Simulation summary

Calculations on Hf2S3Se (Pm) with TPSS (remark: doubtful: it includes the strain energy of another functional's geometry) yield a ΔEf of -1.55 eV per atom.
With hybrid DFT (HSE06), we obtain for TaMo3CN (Cm) (remark: doubtful: it includes the strain energy of another functional's geometry) a ΔEf of -0.26 eV per atom.
With SevenNet-0 (machine-learned potential), we obtain for IrTi3Ta2 (No. 166) a ΔEf of -0.30 eV per atom.
Calculations on SnCd2Cs2Te4 (No. 12) with r2SCAN+SOC yield a ΔEf of -0.79 eV per atom.
With DFT-PBEsol, we obtain for GaBP2 (Pmc21) a ΔEf of -0.26 eV per atom.
Calculations on Al5ScN6 (No. 156) with DFT (r2SCAN) yield a ΔEf of -1.67 eV per atom.
Calculations on Al2Se2S (No. 8) with rVV10 yield a ΔEf of -0.94 eV per atom.
Calculations on Ge5SSe3Te (No. 107) with rVV10 (remark: doubtful: it includes the strain energy of another functional's geometry) yield a ΔEf of -0.23 eV per atom.
With MACE-MPA-0 (machine-learned potential), we obtain for AlTa4C2As (No. 187) a ΔEf of -0.57 eV per atom.
With DFT-PBEsol, we obtain for Ti3Ir2PdAl3 (P-62m) a ΔEf of -0.82 eV per atom.
Calculations on Zn2Al3InO8 (R-3m) with WC (remark: doubtful: it includes the strain energy of another functional's geometry) yield a ΔEf of -2.36 eV per atom.
With PET-OMAD-S (machine-learned potential), we obtain for ZnTiSc (No. 129) a ΔEf of -0.19 eV per atom.
Calculations on ZnPb5Se6 (C2/m) with MACE-MPA-0 (machine-learned potential) yield a ΔEf of -0.51 eV per atom.
Calculations on Ba2GeI6 (No. 166) with rVV10 yield a ΔEf of -1.59 eV per atom.
With hybrid DFT (HSE06), we obtain for Sc2Se (No. 129) a ΔEf of -1.20 eV per atom.
Calculations on AlInMn (No. 131) with hybrid DFT (HSE06) (remark: not the ground state; doubtful) yield a ΔEf of 0.09 eV per atom.